DFT results

Formula; Symmetry; System; Functional; Remark; Result
trigonal Pt₃Co₃Ni₄; #156; -; DFT-r2SCAN; doubtful: it includes the strain energy of another functional's geometry; formation energy 0.0 eV per atom
In3Al2N4As; Imm2; -0.8% biaxial strain in the (001) plane; DFT-r2SCAN; -; volume 15 Å³ per atom
monoclinic ordered Sn₀.₂Ge₀.₈Te; #8; -; mBJ; -; theoretical smallest direct gap 0.327 eV
triclinic W₂Mo₂Ni; #1; -1.5% isotropic strain within the (001) plane; PET-OMat-S (machine-learned potential); -; volume 15 Å³ per atom
tetragonal AgPbSBr; #129; -; DFT-HSE06; doubtful: it includes the strain energy of another functional's geometry; formation energy -0.3 eV per atom
trigonal Co₇Ni₂Cu; #156; ε_[0001] = -3.6%, uniaxial; CHGNet 0.3.0 (machine-learned potential); -; "energy relative to the unstrained cell 9.084 meV/atom; uniaxial stress, positive in tension -7.978 GPa"
Ag2MnSiSe4; I-4; -; r²SCANh; -; net magnetic moment 0.0 μB per atom
Pb4CdS2Se3; R-3m; on the lattice of Pb4MgS2Se3; DFT-HSE06; -; "mean distance to the nearest neighbour 2.944 Å; mean distance from the Cd site to its 6 nearest neighbours 2.864 Å"